Simulation summary

cadmium metavanadate (CdV₂O₆) (space group Cm, No. 8) by r2SCAN+rVV10 → formation energy from the elements -2.28 eV/atom
Li₄ZrS₄ (space group C2/m, No. 12) by r²SCAN → magnetization M 0.00 μ_B/atom
SrAlNbO5 (space group C2/c) by an optimally tuned hybrid (PBE-based) → tuned short-range Hartree–Fock exchange fraction 28.1 %, position variance ⟨r²⟩ − ⟨r⟩² of the tuning Wannier function 1.08 Å²
sodium ferrite (NaFeO₂) (space group Pna2₁, No. 33), transition: Néel by r2SCAN+U fit to orders → T_N^MF (total-energy mapping) 1138 K, Curie-Weiss temperature from energy mapping -1175 K, spin-wave bandwidth (total-energy mapping method) 117 meV, magnon velocity from energy mapping 35.6 km/s
Li₃Nb₄S₈ (space group P3̄m1, No. 164) by r²SCAN → magnetization M 0.00 μ_B/atom
FeCoP₃S (space group P2₁, No. 4) by r²SCAN → calculated E_gap 0.95 eV
Na₂Ba₃C₆S₄ (space group R3̄m, No. 166) by r2SCAN+rVV10 → formation energy from the elements -1.17 eV/atom
La₂Ni₃Rh (space group R3̄m, No. 166), element: H by GGA-PBE → mean binding energy of hydrogen atoms occupying interstitial voids 0.18 eV/atom, volume expansion upon H insertion 24.5 %, inserted H per f.u. 6, ΔE vs. competing phases (H-filled host) 84 meV/atom, volume expansion per absorbed hydrogen atom 4.2 Å^3